DFT results

Calculations on MgZr (space group P-3m1, No. 164) with AM05 yield a DOS near EF (about ±0.2 eV) of 0.762 states/eV per atom.

With DFT-r2SCAN, we obtain for ordered Zr2PSe1.5S0.5 (space group Pm, No. 6) (uniaxial strain ε = -1.5% along [100]) (remark: doubtful) a DOS near EF (about ±0.2 eV) of 0.331 states/eV per atom.

Calculations on GaSnO2 (space group R-3m, No. 166) with DFT-PBEsol yield a DOS near EF (about ±0.2 eV) of 0.103 states/eV per atom, an arithmetic mean of the Voigt and Reuss shear moduli of 55.93 GPa, a Young's modulus (Voigt–Reuss–Hill average) of 147.9 GPa, a C11 of 240.2 GPa, a C12 of 110.4 GPa and a C13 of 48.66 GPa.

With AM05, we obtain for C16 Al2Cu a DOS near EF (about ±0.2 eV) of 0.340 states/eV per atom.

With DFT-r2SCAN, we obtain for Ti2NbAl5 (space group Pmmm, No. 47) a DOS near EF (about ±0.2 eV) of 0.386 states/eV per atom.

Calculations on W3V (space group Cmmm, No. 65) with DFT-HSE06 yield a DOS near EF (about ±0.2 eV) of 0.343 states/eV per atom and a ⟨vF⟩ of 6.968 10⁵ m/s.

Calculations on PdAg5 (space group Cmmm, No. 65) (biaxial ε∥ = +0.8%, (100) plane) with DFT-PBEsol yield a DOS near EF (about ±0.2 eV) of 0.275 states/eV per atom, an E_strain of 0.657 meV atom⁻¹ and a mean in-plane stress σ∥ (positive = tensile) of 0.839 GPa.

With DFT (LDA), we obtain for 1T-NbSe2 (pressurized to 4 GPa) a DOS near EF (about ±0.2 eV) of 0.515 states/eV per atom and a ⟨vF⟩ of 5.499 10⁵ m/s.

Calculations on SrNb2Si2C (space group P4/mmm, No. 123) with rVV10 yield a DOS near EF (about ±0.2 eV) of 0.508 states/eV per atom.

With LAK, we obtain for Sc2ZrN3 (space group Immm) a DOS near EF (about ±0.2 eV) of 0.186 states/eV per atom.

With sX-LDA, we obtain for HfAu4Zn3 (space group P4/mmm) a DOS near EF (about ±0.2 eV) of 0.392 states/eV per atom.

Calculations on InBiS2 (space group P2/c, No. 13) (using the AlBiS2 cell parameters) with SCAN yield a DOS near EF (about ±0.2 eV) of 0.108 states/eV per atom.

Calculations on Y2C (space group P-3m1, No. 164) with DFT-PBEsol yield a DOS near EF (about ±0.2 eV) of 0.983 states/eV per atom, a ⟨vF⟩ of 2.392 10⁵ m/s and an energy relative to the R-3m phase of 22.40 meV atom⁻¹.

Calculations on PtGe (space group P213, No. 198) with vdW-DF-cx yield a DOS near EF (about ±0.2 eV) of 0.313 states/eV per atom.

Calculations on ordered ScP0.25As0.75 (space group Cmmm, No. 65) (uniaxial [010] strain of +3%, laterally clamped) with r²SCAN+SOC yield a DOS near EF (about ±0.2 eV) of 0.102 states/eV per atom, an E_strain of 10.38 meV atom⁻¹ and a uniaxial tensile stress (negative in compression) of 5.238 GPa.

With DFT-PBEsol, we obtain for Hf3VC4 (space group Pmmm, No. 47) (using the Hf3TaC4 cell parameters) a DOS near EF (about ±0.2 eV) of 0.328 states/eV per atom.

Calculations on LiMoOsGa (space group F-43m, No. 216) with r²SCAN+SOC yield a DOS near EF (about ±0.2 eV) of 0.105 states/eV per atom.

With DFT-PBEsol, we obtain for WRu (space group Cmmm, No. 65) (using the TaRu cell parameters) a DOS near EF (about ±0.2 eV) of 0.523 states/eV per atom, a ⟨vF⟩ of 4.234 10⁵ m/s, a direction-averaged Drude plasma frequency of 4.390 eV and a ⟨ρλ⟩ (orientational average) of 13.33 10⁻¹⁶ Ω m².

Calculations on InBSb2 (space group P-4m2, No. 115) with TM yield a DOS near EF (about ±0.2 eV) of 0.134 states/eV per atom.

Calculations on Cu2HgO3 (space group R-3m, No. 166) with DFT-r2SCAN yield a DOS near EF (about ±0.2 eV) of 0.667 states/eV per atom.

Calculations on Ca2Au2AsSb (space group P3m1) with DFT-r2SCAN yield a DOS near EF (about ±0.2 eV) of 0.069 states/eV per atom, an arithmetic mean of the Voigt and Reuss shear moduli of 28.86 GPa, a Young's modulus (Voigt–Reuss–Hill average) of 74.27 GPa, a C11 of 142.5 GPa, a C12 of 81.62 GPa and a C13 of 22.90 GPa.

Calculations on Mg2AgAl (space group P63/mmc, No. 194) (using the Mg2PdAl cell parameters) with DFT-r2SCAN yield a DOS near EF (about ±0.2 eV) of 0.253 states/eV per atom.

With DFT-r2SCAN, we obtain for Pd4Ni (space group Immm, No. 71) a DOS near EF (about ±0.2 eV) of 1.087 states/eV per atom, a spin polarisation in the vicinity of the Fermi level of -66.15 % and a maximum site-projected spin moment of 1.155 μB.

Calculations on InGa2BSb4 (space group Pm, No. 6) with revTPSS yield a DOS near EF (about ±0.2 eV) of 0.060 states/eV per atom.